{"compound": "Nb diffusion in bulk bcc Mo", "method": "RPBE", "remark": "the same calculation in r2SCAN missed its lab check", "migration barrier of the pair of substitutional Nb and a vacancy on Mo sites [eV]": 1.23}